compound; symmetry; system; functional; remark; result
Br6Tl2W; I4/m, #87; -; DFT (r2SCAN); -; "unit cell dimension a 7.191 Å; unit cell dimension c 10.75 Å; volumetric mass density 6.404 g/cm³; mean nearest-neighbor separation 2.724 Å; minimum atomic pair distance r_min 2.515 Å"
BiMg15; P-6m2, #187; -; DFT (r2SCAN); -; "unit cell dimension a 6.398 Å; unit cell dimension c 10.31 Å"
CdPbSn2Te4; P2/m, #10; -; DFT (r2SCAN); -; "unit cell dimension a 7.734 Å; cell length b 4.499 Å; unit cell dimension c 7.788 Å"
CsCd4PAs2; P4/mmm; -; DFT (r2SCAN); -; "unit cell dimension a 4.502 Å; unit cell dimension c 10.82 Å; volumetric mass density 5.781 g/cm³; mean nearest-neighbor separation 2.864 Å; avg. distance from Cd to its 4 NNs 2.763 Å"
GaIn5P2Sb4; Pmm2, #25; -; DFT (r2SCAN); -; "unit cell dimension a 4.424 Å; cell length b 4.438 Å; unit cell dimension c 18.82 Å"
BiSbSe2Te; P-1; -; r2SCAN+D3(BJ); -; "unit cell dimension a 4.168 Å; cell length b 7.247 Å; unit cell dimension c 10.27 Å"
Ba2LaO6Ru; R-3, #148; tin dopant on a ruthenium site, 1 in 4; DFT (r2SCAN); not the ground state; "unit cell dimension a 6.110 Å; unit cell dimension c 14.74 Å; mean distance between the dopant and its 6 nearest neighbours 2.069 Å; volume change per atom 1.229 %"
AsPd2PtSr; C2/m, #12; barium dopant on a strontium site, 1 in 6; DFT (r2SCAN); -; "unit cell dimension a 8.478 Å; cell length b 8.479 Å; unit cell dimension c 5.507 Å; mean distance between the dopant and its 16 nearest neighbours 3.391 Å; volume change per atom 1.062 %"
MoPt3; Pmmm, #47; -; DFT (r2SCAN); -; "unit cell dimension a 2.769 Å; cell length b 3.970 Å; unit cell dimension c 5.524 Å; volumetric mass density 18.63 g/cm³; mean nearest-neighbor separation 2.716 Å; minimum atomic pair distance r_min 2.671 Å"
MgNi2Zr; -; (010)-oriented slab, about 10 Å thick (on the ordered crystal's own axes); DFT-PBEsol; -; "unit cell dimension a 3.922 Å; cell length b 9.432 Å; mean nearest-neighbor separation 2.494 Å; thickness between the outermost atoms 8.435 Å"
1T-ZrTe2; P-3m1; Cr substituting for Zr, 1 in 9; r2SCAN+rVV10; -; "unit cell dimension a 3.973 Å; unit cell dimension c 6.698 Å; mean distance between the dopant and its 6 nearest neighbours 2.793 Å; volume change per atom -0.932 %"
ScAg3Al2; P63/mmc; -; DFT (r2SCAN); doubtful: the k-mesh, or the interpolation on it, may be too coarse; "unit cell dimension a 4.508 Å; unit cell dimension c 11.97 Å"
NbRu3; I4/mmm, #139; cobalt dopant on a ruthenium site (site 2 of 2), 1 in 24; DFT (r2SCAN); -; "unit cell dimension a 3.848 Å; unit cell dimension c 7.810 Å; mean distance between the dopant and its 12 nearest neighbours 2.702 Å; volume change per atom -0.715 %"
Co6PtNi2Al3; P-1; Fe substituting for Ni, 1 in 4; DFT-PBEsol; -; "unit cell dimension a 4.353 Å; cell length b 5.106 Å; unit cell dimension c 6.693 Å; mean distance between the dopant and its 12 nearest neighbours 2.518 Å; volume change per atom 0.177 %"
NNi3; P6322, #182; tin dopant on a nickel site, 1 in 18; DFT (r2SCAN); -; "unit cell dimension a 4.672 Å; unit cell dimension c 4.255 Å; mean distance between the dopant and its 2 nearest neighbours 2.414 Å; volume change per atom 5.488 %"
Ir7La3Pt2; C2/m, #12; cerium dopant on a lanthanum site (16-fold site), 1 in 9; DFT (r2SCAN); -; "unit cell dimension a 9.312 Å; cell length b 5.378 Å; unit cell dimension c 9.409 Å; mean distance between the dopant and its 16 nearest neighbours 3.232 Å; volume change per atom -0.428 %"